DFT results

1. bare Mo(110) versus amorphous SiO2 with 4.1 Si-CH3 per nm², initial uptake of MoCl5 after the inhibitor (dimethylamino)trimethylsilane (100 Pa; a layer with a one-molecule gap in each cell wherever it stays), p_precursor = 10 Pa: transition-state theory on optB88-vdW//r²SCAN+rVV10 (no better than guessing on published processes) (remark: r2SCAN+rVV10 missed its lab check on sticking probabilities; first steps on ideal surfaces, not a film's selectivity; one patch of a glass that a learned potential made; the limits are for a further step that takes 1 s or no time; the slab may have a lower form; this approach missed its lab check on selectivity; uptake on Mo(110) may be too high) lower limit of log10 of the uptake rate on Mo(110) over that on methylated SiO2 (250 °C) 17.0, lower limit of log10 of the uptake rate on Mo(110) over that on methylated SiO2 (400 °C) 14.4, lower limit of log10 of the uptake rate on Mo(110) over that on methylated SiO2 (550 °C) 12.6, upper limit of log10 of the uptake rate on Mo(110) over that on methylated SiO2 (250 °C) 20.6, upper limit of log10 of the uptake rate on Mo(110) over that on methylated SiO2 (400 °C) 17.2, upper limit of log10 of the uptake rate on Mo(110) over that on methylated SiO2 (550 °C) 15.0